DFT results

crystal; functional; d_reactant(As-C), leaving ligand [Å]; total Wiberg-Mayer bond order to the dissociating ligand; relaxed force constant of the bond that breaks [N/m]; Bader charge of the leaving ligand in the reactant [e]; electronic dissociation energy to unrelaxed fragments [kJ/mol]
gas-phase reaction AsMe2Et → AsMe2 + Et; PBE0-D3(BJ); 1.972; 0.95; 237; -0.28; 298